First-principles data

[r2SCAN with the coupling to phonons] Zr5TiN6 (space group P-3m1): γ (r2SCAN) = 17.48 mJ/(mol K²)